ZnGaAlGeN4 (I-4); hybrid DFT (HSE06); ΔH_f -0.6 eV per atom